Simulation summary

Calculations on an F atom (bonded to C; F-C 1.30 Å; one of 2 alike) of intact adsorbed hexafluorobutadiene on bare monoclinic-phase HfO₂ (001) substrate (coverage 0.95 per nm²) with r²SCAN ΔSCF on r²SCAN+rVV10 geometries (remark: its lab check passed, but had no case like this; the surface is metastable, as it has a lower form; at best metastable, as a reacted form is lower; a bond of the surface opens) yield a F 1s binding energy (referenced to the vacuum level of the adsorbate-free surface, calibrated to one measured line) of 694.05 eV. With PBEsol ΔSCF on r²SCAN geometries, we obtain for an added F atom (bonded to 2 Mo at 2.14 Å with an angle of 81°; 1.7 Å into the amorphous SiO2 from the electrode's outer plane) at interstitial F (1.7 Å into the amorphous SiO2 from the electrode's outer plane) in a stack of amorphous SiO₂ film with Mo(110) top and bottom electrodes and 1.8 × 10¹⁴ cm⁻² of extra oxygen (remark: atoms' shifts narrowly missed their lab check; one small model of the interface; the stack has a lower, rebuilt form; the oxide's binding energies are probably too high) a F 1s core-electron binding energy (CEBE) from the Fermi level, with one-line calibration to experiment of 684.01 eV.